Computed values

A Zn atom (bonded to 4 O; 3.51 Å from the defect) at an O vacancy with one H 2.5 Å away (charge -1; as H on metal; the missing O was bonded to 1 In and 3 Zn; the metals nearest to the vacant site are Zn at 1.5 Å, Zn at 1.7 Å, In at 2.1 Å, Zn at 2.1 Å and Zn at 3.1 Å) in indium zinc oxide (amorphous, 1 In per 3 Zn) was studied in r²SCAN (remark: not checked against measurements; a learned potential made the glass; it may ionize in a larger cell; metals trap two of the electrons, and in HSE06 such forms are almost never as stable as charge +1; without the cell's charged background, about 0.2 eV higher per unit of positive charge; with the core hole its sign may differ), where its initial-state zinc 1s core-electron binding energy minus its mean value in the film without defects equals 0.03 eV and its Zn 1s binding energy shift without final-state effects, relative to the same atom in the absence of the defect equals 0.12 eV.